La5Ag2In in No. 140, neutral lanthanum vacancy (V_La) (14-fold site), 32-atom cell, from the pure elements; LDA (remark: doubtful: it includes the strain energy of another functional's geometry); formation energy: 1.50 eV
TaW3 in No. 123; PBEsol; density of states within about 0.4 eV of the Fermi level: 0.400 states/eV per atom
BaSr4Ca in Amm2; PET-OMAD-S (machine-learned potential); transverse speed of sound in a polycrystal: 1.449 km/s; elastic Debye temperature: 129.5 K
La2WMoC3 in No. 8, (0 1 0) surface plane, 8.5 Å film; HSE06 (remark: doubtful: it includes the strain energy of another functional's geometry); surface energy: 1.63 J/m²
Y2GeO5 in C2/c, As substituting for Ge, 1 in 4; PBEsol; theoretical widest gap near the Fermi level: 2.066 eV; theoretical gap between filled and empty levels: 0.576 eV
Ca2LaPt2 in No. 139; HSE06; density of states within about 0.4 eV of the Fermi level: 0.490 states/eV per atom
RbAg3Se2 in No. 164; MS2; theoretical band gap: 1.97 eV
Ti3RhZn2 in P4mm, (110) surface, 6.6 Å film; r²SCAN; density of states within about 0.2 eV of the Fermi level: 1.095 states/eV per atom
Rb2YScS4 in No. 164, (11-20) surface plane, 3.9 Å film; PET-OMat-S (machine-learned potential); surface energy: 0.31 J/m²
Ta8Ir in I4/mmm, neutral Ta vacancy (14-fold site), 27-atom cell, Ta-rich; optPBE-vdW (remark: doubtful: it includes the strain energy of another functional's geometry); formation energy: 3.26 eV
Ag4Zn5 in No. 139; r2SCAN+SOC; density of states within about 0.2 eV of the Fermi level: 0.233 states/eV per atom
Ba2Au in No. 227, (1 1 0) surface plane, 11.6 Å film; r²SCAN; surface energy: 0.44 J/m²
Sc3Te4 in Pbam; r²SCAN; lattice constant a: 6.811 Å; lattice constant b: 14.36 Å; lattice constant c: 4.158 Å
Cs2WOBr5 in No. 107; AM05 (remark: doubtful: it includes the strain energy of another functional's geometry); formation energy: -1.62 eV per atom
GaAl2N3 in No. 119, neutral nitrogen vacancy (V_N) (next to 2 Al and 2 Ga), 54-atom cell, from the pure elements; PBEsol; formation energy: 4.67 eV
TiCu2Ag6 in No. 71; PBEsol; net magnetic moment: 0.08 μB per atom